Within HSE06 hybrid DFT, the (101) surface plane of Mn3Co7 (P4/mmm) (9.6 Å film) (remark: not the ground state) is found to have a calculated band gap of 0.0 eV.
CsPdO6I (P312) was studied in HSE06 hybrid DFT, where its calculated band gap equals 3.4 eV.
Within HSE03, the (11-20) surface of TaWN2 (P3m1) (6.0 Å film) (remark: doubtful: the cells may differ in a second way, such as a distortion that only some of them made, so their differences needn't come from the stated change) is found to have a calculated band gap of 0.0 eV.
Within DFT (PBEsol), Cu4Cd2HfSnS8 (Amm2) (remark: doubtful: it relaxed to a cell whose proportions differ from the given one's by over 8%) is found to have a calculated band gap of 0.4 eV.
A (001) film of ScHfAg (about 12 Å thick ({001} on the underlying tetragonal axes), with Y for the outermost Sc) was studied in optB86b-vdW, where its calculated band gap equals 0.0 eV.
An isolated sheet of Nb2Te (P4/nmm) (2 layers) was studied in HSE06+D3(BJ), where its calculated band gap equals 0.0 eV.
Within DFT (PBEsol), ordered Mg2Si0.25Ge0.75 (Pm-3m) (remark: doubtful: the gap is so narrow that the bands may be crossed or inverted) is found to have a calculated band gap of 0.0 eV.
MgPd5Zn2 (I4/mmm) was studied in r2SCAN meta-GGA, where its calculated band gap equals 0.0 eV.
Within HSE06 hybrid DFT, the (110) surface plane of MnGaB (Cmmm) (8.3 Å film) is found to have a calculated band gap of 0.0 eV.
The (010) surface plane of Sc3NiZn2 (Cmmm) (13.7 Å film) was studied in optB88-vdW, where its calculated band gap equals 0.0 eV.
RhPd4 (R-3m) was studied in DFT (PBEsol), where its calculated band gap equals 0.0 eV.
The (110) surface plane of Tl2Cu2SnSe4 (Fmm2) (16.0 Å film) was studied in HISS (remark: doubtful: the cells may differ in a second way, such as a distortion that only some of them made, so their differences needn't come from the stated change), where its calculated band gap equals 1.7 eV.
Within HSE06 hybrid DFT, Ba2YS3 (C2/m) is found to have a calculated band gap of 0.0 eV.
The (110) surface plane of Ag4Al3 (C2/m) (8.3 Å film) was studied in optB86b-vdW, where its calculated band gap equals 0.0 eV.
Within r2SCAN+rVV10, the (10-11) surface plane of VNi6Ge6 (P6/mmm) (3.8 Å film) is found to have a calculated band gap of 0.0 eV.
In the lab, bulk Li2ZnSiS4 (orthorhombic) shows a band gap of 3.9 eV. The (100) surface plane of Li2ZnSiS4 (I-4) (13.8 Å film) was studied in HSE06 hybrid DFT, where its calculated band gap equals 4.0 eV.